According to HSE06, an O vacancy with added NH near the interface of amorphous HfO2 on amorphous In2O3 (5.4 Å into the amorphous HfO2 from interface 1) (remark: one site in one model; one charge is only metastable; the passivant doesn't stay bonded at the defect; includes a wider rearrangement of the stack; an unsure charge correction; its depth differs with its charge; this method missed its lab check) has a defect level (+6/+5) above EV of a-In2O3 of 2.08 eV.